Calculated properties

TaHTeSe (R3m) was studied in r2SCAN + SOC, where its valence spin splitting equals 170 meV and its conduction spin splitting equals 120 meV.

La<sub>2</sub>Pt<sub>4</sub>Sn<sub>3</sub>Bi (P-4m2) was studied in DFT-r2SCAN, where its volume equals 23 Å³ per atom.

CsVH<sub>2</sub>Br<sub>8</sub> (P-1) was studied in r2SCAN+rVV10, where its hole mass (at 16° from [110]) equals 1.3 m_e, its hole mass (at 24° from the normal to the bc plane) equals 2.7 m_e and its hole mass (at 11° from c) equals 5.8 m_e.

Within DFT-r2SCAN, SrMg6Au4 (P-6m2) (remark: metallic, and in good metals electrons carry most of the heat) is found to have a bulk over shear modulus of 2.88, a longitudinal sound speed of 3.59 km/s, a transverse sound speed of 1.75 km/s, a mean sound speed of 1.97 km/s, a Debye temperature of 212 K and a minimum lattice thermal conductivity of 0.52 W/(m K).

MgAl<sub>2</sub>Si<sub>6</sub>O<sub>16</sub> (P1) was studied in r2SCAN shifted to the HSE06 gap, where its refractive index at 589 nm (at 34° from a) equals 1.50, its refractive index at 589 nm (at 23° from c) equals 1.51 and its refractive index at 589 nm (at 37° from b) equals 1.51.

HfVF6 (Fm-3m) was studied in r2SCAN + SOC, where its orbital moments (spins along c, V) equals -0.033 μB and its orbital moments (spins along a, V) equals -0.033 μB.

YAu<sub>8</sub>Zn<sub>4</sub> (I4/mmm) was studied in DFT-r2SCAN, where its permittivity at 633 nm (ε1) equals -19 and its permittivity at 633 nm (ε2) equals 13.

Cs3ThBr7 (Cm) was studied in r2SCAN+rVV10, where its volume equals 43 Å³ per atom.

Rb<sub>3</sub>K<sub>2</sub>AgF<sub>6</sub> (C2/m) was studied in r2SCAN shifted to the HSE06 gap, where its onset of direct absorption at 1 per μm equals 7.10 eV, its calculated onset above band gap equals 1.99 eV, its onset of direct absorption at 10 per μm equals 7.61 eV, its direct absorption at 589 nm equals 0.00 per μm and its efficiency of an ideal solar cell 0.5 μm thick by direct absorption equals 0.0 %.

Ca<sub>3</sub>As<sub>2</sub>P (P-62m) was studied in r2SCAN+rVV10, where its shear modulus equals 35.1 GPa, its Young's modulus equals 86.5 GPa, its Poisson ratio equals 0.23, its density equals 3.30 g/cm³, its hydrostatic bulk modulus equals 54.2 GPa and its universal anisotropy index equals 0.07.

YAgPb (P-62m) was studied in DFT-r2SCAN, where its shear modulus equals 36.3 GPa, its Young's modulus equals 93.3 GPa, its Poisson ratio equals 0.29, its density equals 9.09 g/cm³, its hydrostatic bulk modulus equals 72.4 GPa and its universal anisotropy index equals 0.27.

Within DFT-r2SCAN, Mn<sub>2</sub>RhIr (I4/mmm) is found to have an elastic constant (C11) of 320 GPa, an elastic constant (C12) of 109 GPa, an elastic constant (C13) of 159 GPa, an elastic constant (C33) of 290 GPa, an elastic constant (C44) of 172 GPa and an elastic constant (C66) of 160 GPa.

InTiSbO6 (P-31c) was studied in DFT-r2SCAN, where its shear modulus equals 80.7 GPa, its Young's modulus equals 210 GPa, its Poisson ratio equals 0.30, its density equals 6.01 g/cm³, its hydrostatic bulk modulus equals 171 GPa and its universal anisotropy index equals 0.19.

YSc<sub>5</sub>Cu<sub>6</sub> (Immm) was studied in DFT-r2SCAN, where its nearest neighbours (Sc–Cu) equals 2.74 Å and its nearest neighbours (Y–Cu) equals 2.94 Å.

Within DFT-HSE06, Cs<sub>2</sub>PbGeCl<sub>6</sub> (Fm-3m) is found to have a calculated band gap of 1.9 eV.

Cs<sub>2</sub>Hg<sub>3</sub>Br<sub>8</sub> (Cm) was studied in r2SCAN+rVV10, where its electrons per atom (filled shells, Cs 5p) equals 6.0, its band centre from the valence band top (filled shells, Cs 5p) equals -6.61 eV, its electrons per atom (filled shells, Hg 5d) equals 10, its band centre from the valence band top (filled shells, Hg 5d) equals -5.59 eV, its electrons per atom (filled shells, Br 4p) equals 5.6 and its band centre from the valence band top (filled shells, Br 4p) equals -1.24 eV.